Task: estimate the r²SCAN ΔSCF on r²SCAN+rVV10 geometries result for a surface Ni atom (bonded to 4 Si, and to Cl and Ta of the adsorbate; 0.3 Å above the adsorbate-free surface's top heavy atom) beside intact adsorbed TaCl5 on bare NiSi (010) substrate (Pnma axes, b < a, c) (coverage 0.89 × 10¹⁴ cm⁻²) (remark: its lab check passed, but had no case like this; the thin slab distorts; the surface is metastable, as it has a lower form; its calibration, in a metal, may not carry over; at best metastable, as a reacted form is lower).
Answer: Ni 2p3/2 binding energy (referenced to the Fermi level, calibrated to one measured line) 853.17 eV